A neutral Cs vacancy (8-fold site) in Cs3AgF4 (space group Immm) (32-atom cell, from the pure elements) was studied in r2SCAN+D3(BJ)-ATM, where its formation energy equals 4.54 eV.